{"formula": "CaO", "sg": "P63/mmc, No. 194", "case": "temperature: 300, bands: hse06, carriers: holes, doping: 19", "xc": "AMSET (r2SCAN's bands fitted to HSE06's, with spin-orbit coupling)", "S (AMSET, p = 10¹⁹ cm⁻³, T = 300 K) [μV K⁻¹]": 277}
{"formula": "LiRhSeS", "sg": "P3m1", "case": "temperature: 300, bands: hse06, carriers: holes, doping: 19", "xc": "AMSET without the carriers' screening of phonons (r2SCAN's bands fitted to HSE06's, with spin-orbit coupling)", "S (AMSET, p = 10¹⁹ cm⁻³, T = 300 K) [μV K⁻¹]": 503}
{"formula": "NaZnPS4", "sg": "I-4", "xc": "AMSET in r2SCAN with spin-orbit coupling", "S (AMSET, p = 10¹⁹ cm⁻³, T = 300 K) [μV K⁻¹]": 571}
{"formula": "Be2CuBS4", "sg": "Pmn21, No. 31", "xc": "AMSET (r2SCAN's bands fitted to HSE06's, with spin-orbit coupling)", "S (AMSET, p = 10¹⁹ cm⁻³, T = 300 K) [μV K⁻¹]": 365, "intrinsic hole–polar-phonon scattering rate at room temperature [per ps]": 10.3}
{"formula": "SnCaTe2", "sg": "R-3m, No. 166", "case": "temperature: 300, carriers: holes, doping: 19", "xc": "AMSET in r2SCAN with spin-orbit coupling", "S (AMSET, p = 10¹⁹ cm⁻³, T = 300 K) [μV K⁻¹]": 125}
{"formula": "MgZnO2", "sg": "I41/amd", "case": "temperature: 300, bands: hse06, carriers: holes, doping: 19", "xc": "AMSET (r2SCAN's bands fitted to HSE06's, with spin-orbit coupling)", "S (AMSET, p = 10¹⁹ cm⁻³, T = 300 K) [μV K⁻¹]": 424, "p-type PF_max (AMSET, 300 K) [μW/(cm K²)]": 44.8, "p-type zT_max at room temperature for an assumed κ_lat": 1.01}
{"formula": "CoLiS2", "sg": "P-3m1, No. 164", "case": "temperature: 300, bands: hse06, carriers: holes, doping: 19", "xc": "AMSET without the carriers' screening of phonons (r2SCAN's bands fitted to HSE06's, with spin-orbit coupling)", "S (AMSET, p = 10¹⁹ cm⁻³, T = 300 K) [μV K⁻¹]": 413}
{"formula": "Sm2O2S", "sg": "P-3m1, No. 164", "xc": "AMSET in r2SCAN with spin-orbit coupling", "S (AMSET, p = 10¹⁹ cm⁻³, T = 300 K) [μV K⁻¹]": 307}
{"formula": "ordered GeSb0.5P1.5", "sg": "Pnma, No. 62", "case": "temperature: 300, carriers: holes, doping: 19", "xc": "AMSET, without screening, in r2SCAN with spin-orbit coupling", "S (AMSET, p = 10¹⁹ cm⁻³, T = 300 K) [μV K⁻¹]": 357}